Calculated properties

According to DFT (r2SCAN), an O atom (bonded to 1 In and 2 Ga; 2.79 Å from the defect) at an O vacancy holding one H (charge +1; as H on metal; the missing O was bonded to 3 Ga; nearest metals Ga at 1.9 Å, Ga at 1.9 Å, Ga at 2.6 Å, In at 3.2 Å and Ga at 3.3 Å) in amorphous In-Ga oxide (In:Ga = 1:2) (remark: such values missed their lab check; a learned potential made the glass) has a quadrupole coupling C_Q of ¹⁷O of 5.44 MHz and a field-gradient asymmetry η of 0.37.
According to RPBE//rev-vdW-DF2, the surface reaction CHCHC(CC)CC_ads → CCHC(CC)CC_ads + H_ads on RuAl(110), Al/Ru termination has an activation barrier from the adsorbed reactant of 0.34 eV.
At the DFT (r2SCAN) level, Mo<sub>5</sub>Si<sub>3</sub> (space group I4/mcm) (W<sub>5</sub>Si<sub>3</sub> prototype, [001] tensile loading, all other stresses zero) shows a strain energy (at 1% tensile strain) of 1.5 meV/atom, a strain energy (at 2.5% tensile strain) of 9.2 meV/atom, a strain energy (at 5% tensile strain) of 33.9 meV/atom and a strain energy (at 7.5% tensile strain) of 70.1 meV/atom.
According to r2SCAN with semicore states, an In atom (bonded to 5 O at 2.08 to 2.23 Å) in amorphous indium gallium zinc oxide with an atomic ratio of In:Ga:Zn = 3:1:1 (quenched structure 7, no defects) (remark: such values missed their lab check, which had only other elements; a learned potential made the glass; the sign means little, as η is near 1) has a quadrupole coupling C_Q of ¹¹⁵In of 177 MHz.
According to optB88-vdW//rev-vdW-DF2, the reaction SiH3CH3* → CH3* + SiH3* on Si-terminated tetragonal MoSi2(112) precovered with 19.4 Mo per nm² (1.24 nm² cell) (remark: the same calculation in rev-vdW-DF2 missed its lab check on clean surfaces' barriers; an adsorbed state may be short-lived; it may split as it lands) has an activation barrier from the adsorbed reactant of 0.56 eV.
According to r2SCAN molecular dynamics, the recoil ejection of H from the surface of surface of amorphous HfO<sub>2</sub>, initially bare, with 10.0 HF per nm² added (1.19 nm² slab at 0 K, H launched at 7.709 eV along the outward normal from 2.12 Å below the top atom, 1 bond to substrate F, single run) (remark: a learned potential made the glass) has a rise of the H (at 1.42 fs) of 0.54 Å, a rise of the H (at 2.96 fs) of 1.07 Å, a rise of the H (at 4.82 fs) of 1.58 Å, a rise of the H (at 7.19 fs) of 2.02 Å, a rise of the H (at 11.53 fs) of 2.51 Å and a rise of the H (at 18.55 fs) of 3.03 Å.
At the DD-r2SCAN level, a complex of a Si antisite on the Hf site and an O vacancy in hafnon (HfSiO<sub>4</sub>) (charge-state-specific ground-state geometry) (remark: the supercell may bias an open shell's anisotropy; not checked against measurements) shows a slope of the formation energy with tensile biaxial strain in the (001) plane (charge -1, Fermi level at the valence band top) of 31 meV/%, a slope of the formation energy with tensile strain under uniaxial stress along [100] (charge -1, Fermi level at the valence band top, minimum over orientations) of -16 meV/% and a slope of the formation energy with tensile strain under uniaxial stress along [100] (charge -1, Fermi level at the valence band top, maximum over orientations) of 45 meV/%.
According to DFT (r2SCAN), vacancy-mediated migration of In in W<sub>2</sub>C (space group P-31m) (substitutional on the W site, paired with V_W) has a Bader charge of In (at the transition state) of 0.80 e, a magnetic moment of In (at the transition state) of 0.01 μB, a relaxation volume (at the transition state) of 3.6 Å³, a shortest In-C distance (at the transition state) of 2.17 Å and a shortest In-W distance (at the transition state) of 2.74 Å.
According to rev-vdW-DF2, an ordered monolayer of the thiol C11H22S (R-SH → RS* + ½ H2, R = undec-10-enyl) on bare (100) surface of TiN (packing density 3.74 molecules/nm², 1 per supercell) (remark: not checked against measurements) has a reaction energy per molecule (from the uncoated surface and the gas, negative if favourable) of -1.94 eV, a reaction energy per area (from the uncoated surface and the gas, negative if favourable) of -7.3 eV/nm² and a work function of the uncoated surface of 3.20 eV.
According to transition-state theory with Eckart tunneling on ωB97M-V//ωB97X-D3(BJ), the gas-phase abstraction Pt(acac)2 + CH<sub>3</sub> → Pt(CH<sub>3</sub>C(O)CHC(CH<sub>2</sub>)O)(acac) + CH<sub>4</sub> (acac: acetylacetonate) (remark: not checked against measurements) has a log10 of the reaction probability per collision (100 °C, high-pressure limit) of -8.3, a log10 of the reaction probability per collision (200 °C, high-pressure limit) of -7.5, a log10 of the reaction probability per collision (300 °C, high-pressure limit) of -6.8 and a log10 of the reaction probability per collision (400 °C, high-pressure limit) of -6.3.
According to hybrid DFT (HSE06), Bi on Ga's site in zinc-blende GaSb (space group F-43m) (remark: an unsure finite-size correction; spin-orbit coupling matters here, and is left out; a charge may not be stable) has a transition level above valence band (+2/+1) of 0.08 eV and a transition level below conduction band (+2/+1) of 0.80 eV.
According to DFT (r2SCAN), cubic rocksalt (B1) AlN with lithium and tantalum substituting 4.17% and 4.17% of the cations, respectively (relaxed lattice parameters and positions (zero stress), one Al<sub>44</sub>Li<sub>2</sub>Ta<sub>2</sub>N<sub>48</sub> SQS, no configurational averaging) (remark: the same calculation in r2SCAN+rVV10 missed its lab check) has an energy relative to the wurtzite phase of 281.6 meV per formula unit.